Computed values

formula; system; method; remark; Zn 1s binding energy shift without final-state effects, relative to the Zn average in the defect-free film [eV]; initial-state zinc 1s core-electron binding energy minus that of the same atom without the defect [eV]
amorphous InGaZnO4; "Zn atom (bonded to 5 O; 3.44 Å from the defect) at interstitial H (charge +1; as a hydroxyl; nearest metals Ga at 2.3 Å, Ga at 2.4 Å, Zn at 2.6 Å, Zn at 2.6 Å and Ga at 2.9 Å)"; r²SCAN; "not checked against measurements; a learned potential made the glass; without the cell's charged background, about 0.2 eV higher per unit of positive charge; with the core hole its sign may differ"; -0.34; 0.11